[HSE06 ΔSCF on r²SCAN geometries] 2H-moly disulfide (space group P6_3/mmc, No. 194), N(S)–F(S) center, 2H polytype, at the measured lattice, charge 0, atom: Mo with 1 N at 1.98 Å, 1 F at 2.27 Å and 4 S at 2.39 to 2.40 Å, 2.0 Å from the defect (remark: such values missed their lab check, which had only other elements): Mo 3d core-level shift relative to the perfect crystal = 0.38 eV